Simulation summary

r2SCAN+rVV10 predicts that a surface O atom (bonded to 3 Y; 0.6 Å below the surface's top heavy atom; one of 9 alike) of Y2O3(111) (bixbyite, hydroxylated, bridging OH: 3.1 nm⁻²) has a shortest bond length O-Y of 2.20 Å and a longest bond length O-Y of 2.23 Å.